r2SCAN gives FeGaNiO$_4$ (P4$_1$22, no. 91) a bulk modulus of 206 GPa.
r2SCAN+U gives orthorhombic BaPr2NiO5 (Immm) (remark: 4f moments left out) a largest atomic moment of 1.62 μB, a magnetisation of 0.00 T and a lead of parallel spins over the best other order of -50 meV per magnetic atom.